Calculated properties

According to DFT (r2SCAN), a tungsten–sulfur divacancy (V_{W}–V_{S}) in 2H-WS2 (2H polytype, experimental lattice constants, charge state -2) (remark: such values missed their lab check, which had only other elements; the ground state's spin is unsure) has a S 2p binding energy shift relative to defect-free bulk in the initial-state approximation (single atom 1.9 Å from the defect centre) of -1.00 eV, an initial-state S 2p core-level shift (CLS) in binding energy vs. pristine bulk, mean over 2 atoms 2.5 Å from the defect centre of -1.85 eV, an initial-state W 4f core-level shift (CLS) in binding energy vs. pristine bulk, mean over 2 atoms 2.5 Å from the defect centre of -1.14 eV, an initial-state S 2p core-level shift (CLS) in binding energy vs. pristine bulk, mean over 2 atoms 3.3 Å from the defect centre of -0.78 eV, an initial-state W 4f core-level shift (CLS) in binding energy vs. pristine bulk, mean over 2 atoms 3.4 Å from the defect centre of -0.98 eV and an initial-state S 2p core-level shift (CLS) in binding energy vs. pristine bulk, mean over 2 atoms 3.5 Å from the defect centre of -1.77 eV.